DFT results

clean iridium (111) surface, tetrakis(dimethylamido)hafnium adsorbed on a full inhibitor layer of (dimethylamino)trimethylsilane (bound by SiMe3(NMe2) → SiC5H14N* + ½ H2; 1.9 per nm²), 1.59 nm² cell
functional: transition-state theory on rev-vdW-DF2//r²SCAN+rVV10
remark: not checked against measurements; with estimated vibrations
log10 of the first-order rate constant for molecular desorption in s⁻¹ at 150 °C: 11.9

bare Cu(111), bis(cyclopentadienyl)dimethylhafnium adsorbed on a full inhibitor layer of butanethiol (bound by BuSH → C4H9S* + ½ H2; 6.1 per nm²), 1.48 nm² cell
functional: transition-state theory on optB88-vdW//r²SCAN+rVV10
remark: not checked against measurements; with estimated vibrations
log10 of the first-order rate constant for molecular desorption in s⁻¹ at 150 °C: 11.6
log10 of the first-order rate constant for molecular desorption in s⁻¹ at 250 °C: 12.8

H/Ge(100)-(2×1) at one H per dimer atom, B2H6 adsorbed, 1.28 nm² cell
functional: transition-state theory on optB88-vdW//r²SCAN+rVV10
remark: not checked against measurements
log10 of the first-order rate constant for molecular desorption in s⁻¹ at 150 °C: 12.4
log10 of the first-order rate constant for molecular desorption in s⁻¹ at 250 °C: 12.8
log10 of the first-order rate constant for molecular desorption in s⁻¹ at 350 °C: 13.0
log10 of the first-order rate constant for molecular desorption in s⁻¹ at 450 °C: 13.2

amorphous HfO2 surface with an OH density of 6.7 nm⁻², (cyclopentadienyl)tris(dimethylamido)hafnium adsorbed on a full inhibitor layer of 1-hexyne (bound by BuCCH + OH* → C6H9* + H2O; 5.0 per nm²), less one molecule per cell,, 1.19 nm² cell
functional: transition-state theory on rev-vdW-DF2//r²SCAN+rVV10
remark: not checked against measurements; one patch of a glass that a learned potential made; with estimated vibrations
log10 of the first-order rate constant for molecular desorption in s⁻¹ at 150 °C: 12.3

amorphous SiO2 surface with an OH density of 4.1 nm⁻², (cyclopentadienyl)tris(dimethylamido)hafnium adsorbed on a full inhibitor layer of octylphosphonic acid (bound by OctPO3H2 + OH* → PC8H18O3* + H2O; 4.1 per nm²), 1.45 nm² cell
functional: transition-state theory on HSE06-D3(BJ)//r²SCAN+rVV10
remark: not checked against measurements; one patch of a glass that a learned potential made; the slab has a lower form; with estimated vibrations
log10 of the first-order rate constant for molecular desorption in s⁻¹ at 150 °C: 12.3

β-Si3N4(0001) with 6.0 OH and 6.0 NH per nm², carrying the product of O-H* + MoCp2H2 → O-MoH(C5H5)2* + H2, H2 adsorbed, 1.50 nm² cell
functional: transition-state theory on ωB97M-V//r²SCAN+rVV10
remark: not checked against measurements; the slab has a lower form
log10 of the first-order rate constant for molecular desorption in s⁻¹ at 150 °C: 12.5
log10 of the first-order rate constant for molecular desorption in s⁻¹ at 250 °C: 12.5
log10 of the first-order rate constant for molecular desorption in s⁻¹ at 350 °C: 12.5
log10 of the first-order rate constant for molecular desorption in s⁻¹ at 450 °C: 12.5

H/Si(100)-(2×1) at one H per dimer atom, bis(acetylacetonato)dicarbonylruthenium adsorbed, 2.36 nm² cell
functional: transition-state theory on HSE06-D3(BJ)//r²SCAN+rVV10
remark: not checked against measurements
log10 of the first-order rate constant for molecular desorption in s⁻¹ at 150 °C: 11.5
log10 of the first-order rate constant for molecular desorption in s⁻¹ at 250 °C: 12.9

clean TiN(100), Mo(CO)6 adsorbed on a full inhibitor layer of pyridine (bound by pyridine → C5H4N* + ½ H2; 4.5 per nm²), less one molecule per cell,, 1.78 nm² cell
functional: transition-state theory on rev-vdW-DF2//r²SCAN+rVV10
remark: not checked against measurements; its electronic state is in doubt; with estimated vibrations
log10 of the first-order rate constant for molecular desorption in s⁻¹ at 150 °C: 12.6

clean ruthenium (0001) surface, bis(diethylamino)silane adsorbed on a full inhibitor layer of butanethiol (bound by BuSH → C4H9S* + ½ H2; 5.7 per nm²), 1.57 nm² cell
functional: transition-state theory on optB88-vdW//r²SCAN+rVV10
remark: not checked against measurements; with estimated vibrations
log10 of the first-order rate constant for molecular desorption in s⁻¹ at 150 °C: 10.5
log10 of the first-order rate constant for molecular desorption in s⁻¹ at 250 °C: 12.2

clean tungsten (110) surface, tetrakis(dimethylamido)hafnium adsorbed on a full inhibitor layer of diethyl disulfide (bound by Et2S2 → 2 C2H5S*; 2.7 per nm²), 1.48 nm² cell
functional: transition-state theory on optB88-vdW//r²SCAN+rVV10
remark: not checked against measurements; with estimated vibrations
log10 of the first-order rate constant for molecular desorption in s⁻¹ at 150 °C: 9.2
log10 of the first-order rate constant for molecular desorption in s⁻¹ at 250 °C: 11.1
log10 of the first-order rate constant for molecular desorption in s⁻¹ at 350 °C: 12.4

amorphous Ta2O5 (4.7 OH per nm²) after chemisorption of molybdenocene dihydride (MoCp2H2) as O-MoH(C5H5)2* at O-H* sites with release of H2, H2 adsorbed, 1.27 nm² cell
functional: transition-state theory on optB88-vdW//r²SCAN+rVV10
remark: not checked against measurements; one patch of a glass that a learned potential made; the precursor's own reaction is doubtful; the slab has a lower form
log10 of the first-order rate constant for molecular desorption in s⁻¹ at 150 °C: 12.9
log10 of the first-order rate constant for molecular desorption in s⁻¹ at 250 °C: 12.9
log10 of the first-order rate constant for molecular desorption in s⁻¹ at 350 °C: 12.9
log10 of the first-order rate constant for molecular desorption in s⁻¹ at 450 °C: 12.8

wurtzite CoO(0001) with 5.7 bridging OH per nm² (a model of cobalt's native oxide), tetrakis(dimethylamido)hafnium adsorbed on a full inhibitor layer of bis(dimethylamino)dimethylsilane (bound by SiMe2(NMe2)2 + H* → SiC4H12N* + C2H7N; 2.8 per nm²), 1.40 nm² cell
functional: transition-state theory on optB88-vdW//r²SCAN+rVV10
remark: not checked against measurements; this method nearly closes the oxide's gap; with estimated vibrations
log10 of the first-order rate constant for molecular desorption in s⁻¹ at 150 °C: 10.2
log10 of the first-order rate constant for molecular desorption in s⁻¹ at 250 °C: 11.9
log10 of the first-order rate constant for molecular desorption in s⁻¹ at 350 °C: 13.1

AlN(0001), with NH2 on three in four of the top Al atoms and NH3 on the rest, carrying the product of N-H* + MoOF4 → N-MoOF3* + HF, H2 adsorbed, 1.00 nm² cell
functional: transition-state theory on optB88-vdW//r²SCAN+rVV10
remark: not checked against measurements; the polar slab has an unscreened field; the precursor's own reaction is doubtful; the reference surface relaxed to a lower form
log10 of the first-order rate constant for molecular desorption in s⁻¹ at 350 °C: 13.1
log10 of the first-order rate constant for molecular desorption in s⁻¹ at 450 °C: 13.0

clean platinum (111) surface, MoO2Cl2 adsorbed on a full inhibitor layer of butylphosphonic acid (bound by BuPO3H2 → PC4H10O3* + ½ H2; 4.8 per nm²), 1.67 nm² cell
functional: transition-state theory on rev-vdW-DF2//r²SCAN+rVV10
remark: not checked against measurements; with estimated vibrations
log10 of the first-order rate constant for molecular desorption in s⁻¹ at 250 °C: 12.7

amorphous Al2O3 surface with an OH density of 7.2 nm⁻², HfCl4 adsorbed on a full inhibitor layer of bis(dimethylamino)dimethylsilane (bound by SiMe2(NMe2)2 + H* → SiC4H12N* + C2H7N; 1.8 per nm²), 1.11 nm² cell
functional: transition-state theory on ωB97M-V//r²SCAN+rVV10
remark: not checked against measurements; one patch of a glass that a learned potential made; the slab has a lower form; with estimated vibrations
log10 of the first-order rate constant for molecular desorption in s⁻¹ at 150 °C: -2.9
log10 of the first-order rate constant for molecular desorption in s⁻¹ at 250 °C: 0.9
log10 of the first-order rate constant for molecular desorption in s⁻¹ at 350 °C: 3.5

amorphous MoO3 with 4.1 OH per nm² (a model of molybdenum's native oxide), carrying the product of MoOCl4 → MoOCl3* + Cl*, H2 adsorbed, 1.46 nm² cell
functional: transition-state theory on HSE06-D3(BJ)//r²SCAN+rVV10
remark: not checked against measurements; one patch of a glass that a learned potential made; the precursor's own reaction is doubtful
log10 of the first-order rate constant for molecular desorption in s⁻¹ at 150 °C: 11.9
log10 of the first-order rate constant for molecular desorption in s⁻¹ at 250 °C: 11.8
log10 of the first-order rate constant for molecular desorption in s⁻¹ at 350 °C: 11.7
log10 of the first-order rate constant for molecular desorption in s⁻¹ at 450 °C: 11.6